First-principles data

orthorhombic SiS2 [Ibam], B on Si's site | DD-RSH-CAM | transition level above valence band (0/-1): 1.58 eV | transition level below conduction band (0/-1): 3.33 eV
alpha-SnSe [Pnma, #62], tin-on-selenium antisite | HSE06 (remark: further charges may be stable) | transition level above valence band (+4/0): 0.33 eV | transition level below conduction band (+4/0): 0.71 eV | transition level above valence band (0/-1): 0.73 eV | transition level below conduction band (0/-1): 0.31 eV | transition level above valence band (-1/-2): 0.84 eV | transition level below conduction band (-1/-2): 0.20 eV
monoclinic ZnY2O4 [C2/m, #12], oxygen interstitial | r²SCAN with HSE06 band edges | transition level above valence band (+2/0): 0.48 eV | transition level below conduction band (+2/0): 4.15 eV | transition level above valence band (-1/-2): 1.51 eV | transition level below conduction band (-1/-2): 3.12 eV
rhombohedral CsSbF6 [R-3, #148], missing fluorine atom | HSE06 | transition level above valence band (+1/0): 4.45 eV | transition level below conduction band (+1/0): 3.40 eV | transition level above valence band (0/-1): 5.83 eV | transition level below conduction band (0/-1): 2.02 eV
beta-Ga2O3 [C2/m], Zn on Ga's site next to Zr on Ga's site | PBE0 | transition level above valence band (+1/0): 0.98 eV
cubic InP [F-43m, #216], pair made of tin replacing indium and a missing indium atom | r²SCAN (remark: Sn_In–v_In(0) can rearrange into a lower defect; Sn_In–v_In can rearrange into a lower defect) | transition level above valence band (0/-1): 0.25 eV
triclinic SbPS4 [P-1, #2], chlorine replacing sulfur, on the 2i (0.24, 0.63, 0.66) site | r²SCAN+rVV10 with HSE06 band edges | transition level above valence band (+1/-1): 1.43 eV | transition level below conduction band (+1/-1): 1.31 eV
orthorhombic HgMg3S4 [Pmn2_1, #31], cobalt replacing magnesium, Wyckoff position 2a (0, 0.17, 0) | r²SCAN with HSE06 band edges | transition level above valence band (+2/+1): 0.03 eV | transition level below conduction band (+2/+1): 3.19 eV | transition level above valence band (+1/0): 0.75 eV | transition level below conduction band (+1/0): 2.47 eV | transition level above valence band (0/-1): 3.15 eV | transition level below conduction band (0/-1): 0.08 eV
Ba2HfO4 [I4/mmm], interstitial Hf | r²SCAN with HSE06 band edges (remark: further charges may be stable) | transition level above valence band (+4/+2): 3.96 eV | transition level below conduction band (+4/+2): 0.89 eV | transition level above valence band (+2/+1): 4.65 eV | transition level below conduction band (+2/+1): 0.21 eV
fluorite CaF2, pair made of lanthanum replacing calcium and a missing calcium atom | PBE0 (remark: the host may rearrange around La_Ca–v_Ca(+1)) | transition level above valence band (+1/0): 1.62 eV
monoclinic ZrO2, nitrogen replacing oxygen | PBE0 | transition level above valence band (+5/+4): 1.22 eV | transition level above valence band (+4/+2): 1.86 eV | transition level above valence band (+2/-1): 2.20 eV
monoclinic HfO2, pair made of barium replacing hafnium and niobium replacing hafnium | HSE06 (remark: the host may rearrange around Ba_Hf–Nb_Hf(+2); a lower state of Ba_Hf–Nb_Hf(+2) may be missing; the host may rearrange around Ba_Hf–Nb_Hf(+1)) | transition level above valence band (+2/+1): 0.52 eV | transition level below conduction band (+2/+1): 5.17 eV
tetragonal SnZn2SiP4 [I-4, #82], oxygen replacing phosphorus | HSE06 (remark: further charges may be stable) | transition level above valence band (+1/-1): 1.13 eV | transition level below conduction band (+1/-1): 0.82 eV
monoclinic Mo3Bi10O24 [C2, #5], niobium replacing molybdenum, 4c position, (x, y, z) = (0.13, 0.96, 0.93) | r²SCAN with HSE06 band edges | transition level above valence band (0/-1): 0.70 eV | transition level below conduction band (0/-1): 3.12 eV
orthorhombic Cd2MgSe2S [Cmc2_1, #36], missing selenium atom | DD-RSH-CAM | transition level above valence band (+2/0): 1.87 eV | transition level below conduction band (+2/0): 1.27 eV
Sr3MgPtO6 [R-3c], Li on Mg's site | HSE06 (remark: further charges may be stable) | transition level above valence band (0/-1): 0.64 eV | transition level below conduction band (0/-1): 3.85 eV
3C-SiC [F-43m], B on C's site next to B on Si's site | HSE06 | transition level above valence band (+1/0): 0.04 eV | transition level below conduction band (+1/0): 2.19 eV | transition level above valence band (0/-1): 1.52 eV | transition level below conduction band (0/-1): 0.71 eV | transition level above valence band (-1/-2): 1.84 eV | transition level below conduction band (-1/-2): 0.39 eV
α-Al2O3 [R-3c], Ti on Al's site next to Zr on Al's site | r²SCAN | transition level above valence band (+2/+1): 3.05 eV | transition level above valence band (+1/0): 4.19 eV | transition level above valence band (0/-1): 5.53 eV | transition level above valence band (-1/-2): 6.91 eV
tetragonal HfMgN2 [I4_1/amd, #141], hydrogen in an interstitial position | r²SCAN with HSE06 band edges | transition level above valence band (+1/0): 1.78 eV | transition level below conduction band (+1/0): 0.00 eV
tetragonal Cd4TeSe2S [I-42m, #121], vanadium replacing cadmium | HSE06 | transition level above valence band (+1/0): 1.11 eV | transition level below conduction band (+1/0): 0.45 eV
triclinic SrGeO3 [P-1, #2], oxygen interstitial | r²SCAN with HSE06 band edges | transition level above valence band (+1/0): 1.17 eV | transition level below conduction band (+1/0): 4.08 eV | transition level above valence band (0/-2): 2.64 eV | transition level below conduction band (0/-2): 2.61 eV
MgCd2S3 [Imm2], S vacancy, site 4d at 0 0.16 0.24 | DD-RSH-CAM | transition level above valence band (+2/0): 2.10 eV | transition level below conduction band (+2/0): 1.41 eV
reidite (ZrSiO4), manganese replacing zirconium | r²SCAN with HSE06 band edges | transition level above valence band (+2/+1): 0.54 eV | transition level below conduction band (+2/+1): 5.44 eV | transition level above valence band (+1/0): 0.85 eV | transition level below conduction band (+1/0): 5.13 eV | transition level above valence band (0/-1): 1.78 eV | transition level below conduction band (0/-1): 4.20 eV
w-AlN, pair made of gallium replacing aluminum and germanium replacing aluminum | HSE06 | transition level above valence band (+1/-1): 4.77 eV | transition level below conduction band (+1/-1): 0.83 eV